Computed values

Within r2SCAN, Zn3Pd2 in R-3m, No. 166 is found to have a mean atoms-in-molecules (AIM) basin volume for Pd of 17.0 Å^3 and a mean atoms-in-molecules (AIM) basin volume for Zn of 12.1 Å^3.

FeSc4Ge8 in Pmm2, No. 25 was studied in r2SCAN, where its Sc 3d orbital occupancy per atom equals 1.9, its occupied Sc 3d band center relative to the Fermi level equals -2.06 eV, its Fe 3d orbital occupancy per atom equals 7.0, its occupied Fe 3d band center relative to the Fermi level equals -2.30 eV, its Ge 4s orbital occupancy per atom equals 1.4 and its occupied Ge 4s band center relative to the Fermi level equals -8.63 eV.

In3Sr in Cmcm, No. 63 was studied in r2SCAN, where its volume equals 28.8 Å³ per atom.

Within r2SCAN, NiZn8 in I4/mmm is found to have a real part ε1 of the complex permittivity for 633 nm light of -19 and an ε″(633 nm) of 20.

Fr2EuAgF6 in Fm-3m was studied in HSE06, where its calculated lowest direct bandgap equals 2.84 eV.

Within r2SCAN, PuSc2Li3S6 in C2/m, No. 12 is found to have a NN Li–S separation of 2.58 Å, a NN Sc–S separation of 2.60 Å and a NN Pu–S separation of 2.75 Å.

RbGeVSe3 in P21/m, No. 11 was studied in r2SCAN+rVV10, where its volume equals 26.1 Å³ per atom.

La3SiN in P4/mbm, No. 127 was studied in r2SCAN+rVV10, where its mean atoms-in-molecules (AIM) basin volume for La equals 24.1 Å^3, its mean atoms-in-molecules (AIM) basin volume for Si equals 37.7 Å^3 and its mean atoms-in-molecules (AIM) basin volume for N equals 14.6 Å^3.